First-principles data

## Ba$_{3}$GaO$_{4}$F (I4/mcm, tetragonal)
DFT-r2SCAN results
compression modulus: 83 GPa

## Mg2Zn3Sn (P63/mmc)
DFT-r2SCAN results
interband contribution to ε$_{2}$ at 3 eV: 17
interband contribution to ε$_{2}$ at 5 eV: 2.6

## BaCoPuO$_{5}$ (C2/c, monoclinic)
r2SCAN+U results
conduction-band effective mass at 5° from the c axis: 3.8 m_0
electron effective mass along [010]: 5.9 m_0
electron eff. mass (5° off the (100) normal): 8.6 m_0

## Bi$_{3}$Al$_{5}$O$_{12}$ (Ia$\bar{3}$d, cubic)
r2SCAN shifted to the HSE06 gap results
long-wavelength index of refraction: 2.11
ion-clamped dielectric constant: 4.43
refractive index at 589 nm: 2.16
V-number: 27
photon energy hν at the 1 per micron onset of direct absorption: 4.59 eV
calculated absorption onset energy minus bandgap: 0.23 eV

## Ti$_{6}$NbRh$_{5}$ (Immm, orthorhombic)
DFT-r2SCAN results
G: 69.2 GPa
Young modulus: 186 GPa
Poisson ratio: 0.34
density: 8.27 g/cm^3
incompressibility K: 196 GPa
universal anisotropy index A^U: 0.17

## BaCaPtO$_{3}$ (C2/m, monoclinic)
DFT-r2SCAN results
V/N: 15.4 Å^3/atom

## LiPdH$_{2}$F$_{8}$ (P$\bar{1}$, triclinic)
r2SCAN+rVV10 results
Curie temp.: 17 K
mean-field estimate of the ordering temperature: 42 K
Θ$_{CW}$: 42 K
total magnon bandwidth W$_{mag}$: 45 meV
magnon stiffness constant D: 26 meV Å²
exchange stiffness constant A$_{ex}$: 0.08 pJ/m

## Rb2BiPuO6 (Fm-3m)
r2SCAN+U results
electric field gradient V$_{zz}$ at Rb: 0.00 ×10²¹ V/m²
electric field gradient V$_{zz}$ at O: 8.31 ×10²¹ V/m²
EFG asymmetry parameter η at the O site: 0.00
magnitude of C$_{Q}$(O): 5.15 MHz
highest O NQR frequency: 1.54 MHz